{"formula": "LiFeN (100) surface", "sg": "Pmn21, orthorhombic", "case": "5.7 Å thick film", "xc": "GGA-PBEsol", "density of states within about 0.2 eV of the Fermi level [states/eV per atom]": 0.406, "spin polarisation near the Fermi level [%]": -58.65, "largest spin moment on one atom [μB]": 2.172}